1. Y2RuZn in P4/mmm: r2SCAN meta-GGA product of resistivity and electron mean free path along the c direction 11.67 10⁻¹⁶ Ω m²
2. tetragonal WNi4 in No. 87: DFT (PBEsol) product of resistivity and electron mean free path along the c direction 8.765 10⁻¹⁶ Ω m²
3. tetragonal Ni2ZrGe2 in No. 139: r2SCAN meta-GGA product of resistivity and electron mean free path along the c direction 7.958 10⁻¹⁶ Ω m²
4. tetragonal CdLaZnIn2 in No. 119: DFT (PBEsol) product of resistivity and electron mean free path along the c direction 22.62 10⁻¹⁶ Ω m²
5. In2AlNSb2 in P3m1, at 2 GPa: DFT (PBEsol) product of resistivity and electron mean free path along the c direction 89.97 10⁻¹⁶ Ω m²
6. tetragonal Zr2InSn in No. 123: r2SCAN meta-GGA product of resistivity and electron mean free path along the c direction 22.91 10⁻¹⁶ Ω m²
7. trigonal YGa2Si2 in No. 164: DFT (PBEsol) (remark: doubtful) product of resistivity and electron mean free path along the c direction 38.32 10⁻¹⁶ Ω m²
8. tetragonal Sc2Ga in No. 139: DFT (PBEsol) (remark: doubtful) product of resistivity and electron mean free path along the c direction 30.92 10⁻¹⁶ Ω m²